| Compound | Symmetry | Method | Remark | Result |
|---|---|---|---|---|
| calcium pyroniobate | C2/m | rSCAN | doubtful | harmonic mean of the directional hole effective masses 1.855 mₑ |
| Sn3HfO8 | C222 | vdW-DF2 | - | cell volume per atom 15.4 A^3/atom |